Simulation summary

Compound & Case & Functional & Remark & Result \\
\hline
reaction Sc(Me-amd)Cp2* → Sc(CH3NC(CH3)NCH2)Cp2* + H* on Al/Sc-terminated Al3Sc(111) precovered with 2.0 (Cp) per nm² & 2.03 nm² cell, Me-amd: N,N'-dimethylacetamidinate & harmonic transition-state theory on r2SCAN+rVV10//rev-vdW-DF2 & the same calculation in rev-vdW-DF2 missed its lab check on clean surfaces' barriers; any barrier to entering the layer is left out; may be too fast, as any rise to the separated fragments isn't counted & log10 of the reaction probability per collision from the gas (300 °C, if the layer doesn't block it) -7.5 \\
Ir(CH₂CHCH₂)₃* → Ir(CH₂CHCH₂)₂(CH₂CHCH)* + H* on Ir(211) already carrying 7.7 × 10¹⁴ CO/cm² & periodic surface cell of 1.82 square nanometres & harmonic transition-state theory on optB88-vdW//rev-vdW-DF2 & the same calculation in rev-vdW-DF2 missed its lab check on clean surfaces' barriers; any barrier to entering the layer is left out; may be too fast, as any rise to the separated fragments isn't counted & log10 of the reaction probability per collision from the gas (300 °C, if the layer doesn't block it) 0.0 \\
the reaction HCHO* → HCO* + H* on Ru(0001) precovered with 0.6 cymene per nm² & 1.59 nm² cell, cymene: p-cymene & harmonic transition-state theory on optB88-vdW//rev-vdW-DF2 & the same calculation in rev-vdW-DF2 missed its lab check on clean surfaces' barriers; any barrier to entering the layer is left out & log10 of the reaction probability per collision from the gas (300 °C, if the layer doesn't block it) 0.0 \\
reaction Pt(CH3)3(Cp)* → Pt(CH2)(CH3)2(Cp)* + H* on Si-terminated PtSi(011) (axes b < a < c) precovered with 15.8 Si per nm² & periodic surface cell of 1.58 square nanometres & harmonic transition-state theory on RPBE//rev-vdW-DF2 & the search may have missed a lower arrangement of the layer; may be too fast, as any rise to the separated fragments isn't counted & log10 of the reaction probability per collision from the gas (300 °C) -23.7 \\
reaction NiCp(NO)* → Ni(Cp)* + NO* on Ni/Si-terminated NiSi(111) precovered with 5.2 CH3 per nm² & periodic surface cell of 1.16 square nanometres & harmonic transition-state theory on rev-vdW-DF2 & this method missed its lab check on clean surfaces' barriers; the layer rearranges into a higher form than its reference, and a lower one may exist; may be too fast, as any rise to the separated fragments isn't counted & log10 of the reaction probability per collision from the gas (300 °C, if the layer doesn't block it) -2.1 \\
H₂O₂* → OOH* + H* on Rh(111) already carrying 3.0 × 10¹⁴ CH₂CHCH₂/cm² & periodic surface cell of 1.01 square nanometres & harmonic transition-state theory on optB88-vdW//rev-vdW-DF2 & the same calculation in rev-vdW-DF2 missed its lab check on clean surfaces' barriers; any barrier to entering the layer is left out; may be too fast, as any rise to the separated fragments isn't counted; a reactant or product has no intact minimum & log10 of the reaction probability per collision from the gas (300 °C, if the layer doesn't block it) -0.9 \\
the reaction HCOOH* → COOH* + H* on Mo(110) precovered with 7.1 CO per nm² & 1.12 nm² cell & harmonic transition-state theory on optB88-vdW//rev-vdW-DF2 & the same calculation in rev-vdW-DF2 missed its lab check on clean surfaces' barriers; the barrier may be too high, as the path starts above the reactants' lowest state; any barrier to entering the layer is left out & log10 of the reaction probability per collision from the gas (300 °C, if the layer doesn't block it) 0.0 \\
cleavage of Si₂H₆* into SiH₃SiH₂* + H* on a TaSi₂(10-12) slab terminated by Si and pre-covered by 7.9 CH₃ per nm² & periodic surface cell of 1.53 square nanometres & harmonic transition-state theory on RPBE//rev-vdW-DF2 & the layer has a lower arrangement that the search missed; the layer rearranges into a higher form than its reference, and a lower one may exist; the barrier may be too low, as DFT didn't follow the whole path; any barrier to entering the layer is left out & log10 of the reaction probability per collision from the gas (300 °C, if the layer doesn't block it) -16.2 \\
reaction TiCl4* → TiCl3* + Cl* on Al-terminated γ-TiAl(110) precovered with 8.8 Cl per nm² & periodic surface cell of 1.37 square nanometres & harmonic transition-state theory on r2SCAN+rVV10//rev-vdW-DF2 & the same calculation in rev-vdW-DF2 missed its lab check on clean surfaces' barriers; the layer has a lower arrangement that the search missed; the surface itself rearranges; the energy of spin polarization is rev-vdW-DF2's; the layer rearranges into a higher form than its reference, and a lower one may exist; the search may have missed a lower arrangement of the layer; may include a further rebuilding of the surface; the layer is metastable; only an estimate, as no saddle converged; the slab's lower magnetic state isn't used; may be too fast, as any rise to the separated fragments isn't counted & log10 of the reaction probability per collision from the gas (300 °C, if the layer doesn't block it) -22.0 \\
adsorbed Si₃H₈ splitting into adsorbed SiH₃SiH₂ and adsorbed SiH₃ on the Si-terminated (10-12) facet of NbSi₂, precovered with 7.8 CH₃O nm⁻² & periodic surface cell of 1.53 square nanometres & harmonic transition-state theory on rev-vdW-DF2 & this method missed its lab check on clean surfaces' barriers; the surface itself rearranges; only an estimate, as no saddle converged & log10 of the reaction probability per collision from the gas (300 °C, if the layer doesn't block it) -22.4 \\
the reaction Al(hfac)(CH3)2* → Al(CH3)2* + hfac* on Al/Cu-terminated θ-CuAl2(101) & hfac: hexafluoroacetylacetonate & harmonic transition-state theory on RPBE//rev-vdW-DF2 & no saddle, and the path may rise further & log10 of the reaction probability per collision from the gas (300 °C) -13.8 \\
the reaction Si2Cl6* → 2 SiCl3* on Co/Si-terminated CoSi(100) precovered with 13.7 Si per nm² & 1.17 nm² cell & harmonic transition-state theory on RPBE//rev-vdW-DF2 & the barrier may be too low, as DFT didn't follow the whole path; DFT didn't follow the whole path; may be too fast, as any rise to the separated fragments isn't counted & log10 of the reaction probability per collision from the gas (300 °C) -14.7 \\